1. Ca₂Mg₃Pd₂ intermetallic (No. 12), biaxially strained by +1% in the (001) plane: PET-OMat-S (machine-learned potential) lowest optical phonon at the zone centre (negative if imaginary) 72.55 cm⁻¹
2. In₇P₂As₂Sb₃ (No. 160): GGA-PBEsol lowest optical phonon at the zone centre (negative if imaginary) 21.57 cm⁻¹
3. MgPo (F-43m): PET-MAD-S 1.6 (machine-learned potential) shear modulus (Hill average) 11.35 GPa, Young's modulus (Hill average) 30.34 GPa, elastic constant C11 40.48 GPa, elastic constant C12 26.19 GPa, elastic constant C44 15.47 GPa, Poisson's ratio (Hill average) 0.337
4. AlPS₂Se₂ (No. 1): r²SCAN lattice constant a 5.769 Å, lattice constant b 5.779 Å, lattice constant c 5.953 Å, density 3.118 g/cm³, mean distance to the nearest neighbour 2.148 Å, mean distance from Se to its 2 nearest neighbours 2.311 Å
5. NaRhSSe (No. 160): LDA hole mass (harmonic mean over directions) 1.461 m_e
6. aluminium orthophosphate (No. 4), biaxially strained by -2.4% in the (001) plane: GGA-PBEsol (remark: without LO-TO splitting) top optical phonon 1241 cm⁻¹
7. ilmenite-type magnesium titanium trioxide: HSE03 calculated band gap 5.05 eV [lab value: band gap = 3.7 eV (geikielite)]
8. CrB-type niobium monoboride: HSEsol density of states within about 0.2 eV of the Fermi level 0.196 states/eV per atom, mean Fermi velocity 6.676 10⁵ m/s
9. In₅NP₂As₂ (No. 160), biaxially strained by -1.6% in the (0001) plane: r2SCAN50 volume 23.2 Å³ per atom
10. LuSeF (P63/mmc): AM05 calculated smallest direct gap 1.965 eV
11. Sr₂AgHg intermetallic (No. 38): GGA-PBEsol transverse speed of sound in a polycrystal 1.367 km/s, elastic Debye temperature 144.9 K
12. AuBiTe2 (R-3m), on the lattice of InBiTe2: GGA-PBEsol density of states within about 0.2 eV of the Fermi level 0.466 states/eV per atom, mean Fermi velocity 7.052 10⁵ m/s